Calculated properties

* YInIr2O7 (Imma, orthorhombic): BLYP (remark: doubtful: it includes the strain energy of another functional's geometry) E_f -1.80 eV/atom
* Mo3Si4C7 (R3m), at 7.5 GPa: PBEsol+DMFT long-time d-shell moment in the paramagnet (maximum over sites) 0.182 Bohr magnetons, largest instantaneous d-electron local moment 1.741 Bohr magnetons, quasiparticle mass renormalization 1.119
* FeTaTe3 (P21/m, monoclinic), FM: r2SCAN+D3(BJ) (remark: doubtful: it includes the strain energy of another functional's geometry) E_f -0.30 eV/atom
* Ne (Im-3m, cubic): r2SCAN+D3(BJ) conduction-band effective mass 0.76 m_e [expt.: Ne (solid, Fm-3m): electron mass = 0.5 m_e (from Wannier series of methyl iodide impurity, impurity absorption spectra)]
* Ba2IrO6 (Fm-3m, cubic), +3% equibiaxial strain in (110): r²SCAN mean density of states in a window of roughly ±0.2 eV centred on EF 0.666 states/eV per atom, strain energy per atom 8.182 meV atom⁻¹, direction-averaged in-plane stress σip (positive for tension) 2.789 GPa
* MgCd4Zn3Te8 (P3m1, trigonal): r²SCAN conduction-band effective mass 0.11 m_e
* Mn3Ga2Si (Cmmm, orthorhombic), constrained to the Mn3Al2Si lattice: r²SCAN calculated bandgap energy 0.00 eV
* brookite TiO2, -1.5% equibiaxial strain in (001): Buckingham (force field) strain energy per atom 4.406 meV atom⁻¹, direction-averaged in-plane stress σip (positive for tension) -4.491 GPa
* Co2Cu7 (P-31m): GGA-PBEsol E_f 0.08 eV/atom
* Pt4Cu2Se3S3 (P3m1, trigonal): MACE-MPA-0 (machine-learned potential) mean atomic volume 18.4 A^3/atom
* TiIr (P4/mmm), -2.4% uniaxial strain along [001], other dimensions held: vdW-DF-cx mean density of states in a window of roughly ±0.2 eV centred on EF 0.962 states/eV per atom, mean Fermi velocity ⟨vF⟩ 4.275 10⁵ m/s, uniaxial stress (tension positive) -9.198 GPa
* Mg2TiO4 (Imma), -1.6% biaxial strain in the (010) plane: r²SCAN strain energy per atom 5.504 meV atom⁻¹, direction-averaged in-plane stress σip (positive for tension) -4.888 GPa
* La2Rh4FeAs3 (P-4m2, tetragonal): PBEsol+DMFT long-time d-shell moment in the paramagnet (maximum over sites) 2.502 Bohr magnetons, largest instantaneous d-electron local moment 2.728 Bohr magnetons
* K3NbO4 (I-42m, tetragonal): GGA-PBEsol single-crystal elastic constant C33 43.93 GPa, single-crystal elastic constant C44 14.58 GPa, Poisson's ratio νH in the Hill approximation 0.357, longitudinal wave speed cL in a polycrystal 4.313 km s⁻¹, isotropic aggregate VS 2.036 km s⁻¹, Debye temperature ΘD from the average sound velocity 245.8 K
* C12H12N2Te2 (P-1, triclinic), external pressure of 3 GPa: RS-DDH calculated minimum direct band gap 2.577 eV
* Cd3Zn2Te4Se (Cm, monoclinic), external pressure of 3 GPa: HSE06 longest Zn–X distance (X = first-shell neighbor) 2.636 Å, change in cell volume -5.785 %